{"compound": "a-InGaZnO4 (cooling rate 270 K/ps)", "system": "Ga atom (bonded to 4 O; 3.56 Å from the defect) at interstitial H (charge +1; as a hydroxyl; nearest metals Ga at 2.3 Å, Zn at 2.5 Å, Zn at 2.6 Å, Ga at 2.6 Å and Zn at 2.8 Å)", "method": "DFT (r2SCAN)", "remark": "not checked against measurements; a learned potential made the glass; includes a lasting rearrangement of the glass; without the cell's charged background, about 0.2 eV higher per unit of positive charge; with the core hole its sign may differ", "Ga 1s binding energy shift in the initial-state approximation, relative to the Ga mean in the pristine film [eV]": 0.13, "ΔEB(Ga 1s, initial state) with respect to the same site in the defect-free cell [eV]": 0.41}
{"compound": "In-Ga-O in the amorphous phase (In:Ga at. ratio 1:5)", "system": "Ga atom (bonded to 4 O and 1 H; to 5 O without the defect; 1.87 Å from the defect) at an O vacancy holding one H (charge +1; as H on metal; the missing O was bonded to 3 Ga; nearest metals Ga at 1.9 Å, Ga at 2.1 Å, Ga at 2.3 Å, In at 3.0 Å and Ga at 3.4 Å)", "method": "DFT (r2SCAN)", "remark": "not checked against measurements; a learned potential made the glass; without the cell's charged background, about 0.2 eV higher per unit of positive charge; with the core hole its sign may differ", "Ga 1s binding energy shift in the initial-state approximation, relative to the Ga mean in the pristine film [eV]": 0.47, "ΔEB(Ga 1s, initial state) with respect to the same site in the defect-free cell [eV]": 0.38}